Ba2Sr2AsSbI2 (P2/m, No. 10)
functional: DD-RSH-CAM
theoretical bandgap energy: 1.98 eV